Computed values

We ran GGA-PBEsol on the band of the rock of CH3 bonded to Si (the lower in wavenumber of 2 such; one mode per cell) at the reacting site after the step O-H* + SiMe2(NMe2)2 → O-SiMe2(NMe2)* + HNMe2 on hydroxylated (101) face of α-cristobalite SiO₂ with 4.9 OH nm⁻² present as single silanols (A_cell = 1.6 nm²) (remark: such values missed their lab check in r2SCAN+rVV10; the product may have lower forms) and found that its harmonic vibrational frequency is 712 cm⁻¹.